[DFT-r2SCAN] MgZrAuZn [F-43m]: volume = 18.1 Å³/atom
[DFT-r2SCAN] monoclinic CsRbLi3I5 [#8]: volume = 38.2 Å³/atom
[DFT-PBEsol] tetragonal Si2CGe [#122]: calculated smallest direct gap = 0.403 eV
[r2SCAN+D3(BJ)] ZnSc2ZrN4 [I-4]: volume = 13.9 Å³/atom
[DFT-HSE06] CdHgS2 [P-4m2]: calculated band gap = 1.14 eV
[DFT-PBEsol] PdSiTe [F-43m]: phonon-limited resistivity at 300 K = 44.9 μΩ cm
[TPSS] hexagonal ZrAgGa [#187]: density of states within about 0.2 eV of the Fermi level = 0.681 states/eV per atom, mean Fermi velocity = 3.784 10⁵ m/s
[PET-MAD-S 1.6 (machine-learned potential)] monoclinic Ba2MgB2S6 [#12]: volume = 22.6 Å³/atom
[DFT-PBEsol] triclinic SnPb3Ge4Si4 [#1]: longitudinal speed of sound in a polycrystal = 4.017 km/s, transverse speed of sound in a polycrystal = 2.260 km/s, elastic Debye temperature = 251.3 K
[DFT-HSE06] RhCu2 [Fd-3m]: density of states within about 0.2 eV of the Fermi level = 0.459 states/eV per atom, spin polarisation near the Fermi level = -49.09 %, largest spin moment on one atom = 0.934 μB
[r2SCANh] hexagonal Mg3BN3, ε_biax = +1.5% in the (0001) plane: calculated band gap = 2.33 eV
[SevenNet-0 (machine-learned potential)] Mg3ZnSe4 [I-42m]: bulk modulus = 49 GPa